First-principles data

the gas-phase silylation ZrF4 + SiH4 → Zr(SiH3)F3 + HF was studied in PBE0-D3(BJ)//ωB97X-D3(BJ) (remark: not checked against measurements; the saddle lies below the separated products), where its activation enthalpy at 298 K (from separated reactants, singlet path) equals 183.8 kJ/mol.
Within HSE06+rVV10 on r2SCAN+rVV10 geometries, Li single atom on defective free-standing 1H-WS2 monolayer with a seven-atom vacancy (1 W + its 6 S neighbours) (remark: the same calculation in r2SCAN+rVV10 missed its lab check; the empty opening is metastable) is found to have a binding energy (at its deepest site, against the free atom, positive if bound) of 3.67 eV, an energy relative to the free atom (at the transition state for passing through) of -3.67 eV, an energy relative to an adatom on the pristine sheet (at its deepest site) of -2.25 eV and an energy relative to an adatom on the pristine sheet (at the transition state for passing through) of -2.25 eV.
HfCl4 adsorbed on a full inhibitor layer of bis(dimethylamino)dimethylsilane (bound by SiMe2(NMe2)2 → SiC4H12N* + C2H6N*; 1.1 per nm²) on clean TiN(100) (1.78 nm² cell) was studied in r2SCAN+rVV10 (remark: not checked against measurements; its electronic state is in doubt), where its molecular adsorption energy (negative if bound) equals -3.01 eV.
Ga_Hf defect near the interface between amorphous HfO2 and the amorphous InGaZn4O7 beneath it (6.1 Å into the amorphous HfO2 from interface 1, at a site bonded to 7 O) was studied in HSE06 hybrid DFT (remark: one site in one model), where its net spin moment (charge state +1) equals 0.00 μB, its length of the Ga atom's shortest bond, to O (charge state +1) equals 1.868 Å and its intrinsic atomic orbital (IAO) charge of the Ga atom (charge state +1) equals 1.05 e.